Simulation summary

According to transition-state theory on rev-vdW-DF2//r2SCAN+rVV10, the reaction H2 → H* + H* on Ru(0001), with a full layer of H in fcc hollows (1.01 nm² cell, gas at 10 Pa) (remark: r2SCAN+rVV10 missed its lab check on barriers; assumes that the H is carried off; the product is barely a minimum) has a log10 of the net rate per site in s⁻¹, ignoring competing reactions (150 °C) of -6.8, a log10 of the net rate per site in s⁻¹, ignoring competing reactions (250 °C) of -4.9, a log10 of the net rate per site in s⁻¹, ignoring competing reactions (350 °C) of -3.6 and a log10 of the net rate per site in s⁻¹, ignoring competing reactions (450 °C) of -3.0.
At the r2SCAN+rVV10 on rev-vdW-DF2 geometries level, an ordered monolayer of the thiol C8H18S (R-SH → RS* + ½ H2, R = octyl) on bare (111)-oriented gold surface (2-molecule cell, 3.92 molecules/nm²) (remark: not checked against measurements; without the herringbone reconstruction) shows a work function of the uncoated surface of 5.30 eV.
According to harmonic transition-state theory on rev-vdW-DF2, H loss from SiHCl3* to give SiCl3* and H* on the Si-terminated (210) facet of TiSi (axis convention b < c < a) (remark: this method missed its lab check on barriers) has a log10 of the forward rate constant in s⁻¹ (200 °C) of 12.9, a log10 of the forward rate constant in s⁻¹ (300 °C) of 12.9, a log10 of the forward rate constant in s⁻¹ (400 °C) of 12.9, a log10 of the backward rate constant in s⁻¹ (300 °C, per site at unit coverages) of 9.3 and a log10 of the reaction probability per collision from the gas (300 °C) of 0.0.
At the r2SCAN+rVV10 level, an O atom (bonded to H and C, and to Ga of the surface; donating an H bond to O) of intact adsorbed EtOH on amorphous InGaZnO4 with 6.9 OH per nm² (coverage 0.86 per nm²) (remark: one small patch, and a learned potential made the glass; the surface is metastable, as it has a lower form) shows a bond length O-H of 1.00 Å, a bond length O-C of 1.44 Å, a bond length O-Ga (to the surface) of 2.19 Å, a hydrogen-bond length from H to its acceptor (donated to O) of 1.64 Å and a height above the adsorbate-free surface's top heavy atom of -1.1 Å.